Crystal; System; Theory; Remark; Areal density of electrons transferred upward from layer 1 to layer 2 [×10¹² cm⁻²]; Areal density of electrons transferred upward from layer 2 to layer 3 [×10¹² cm⁻²]
single WSe₂ layer in the AcA position atop an AbA CaC-stacked MoSe₂ homobilayer; bottom-up stacking notation, uppercase anions, strained into a commensurate 1×1 cell; r2SCAN+rVV10; not checked against measurements; -1.59; -0.95